We ran GW (G₀W₀@r2SCAN) on K2TiS3 (Imm2) and found that its calculated bandgap energy is 3.03 eV.
When ScCr3Se4S2 (P-1) is calculated with HSE06, the calculated bandgap energy is 0.71 eV.
When Li2HgCl2 (I4/mmm) is calculated with HSE06, the calculated bandgap energy is 1.75 eV.
When sodium tin tribromide (R3c) is calculated with HSE06, the calculated bandgap energy is 3.07 eV.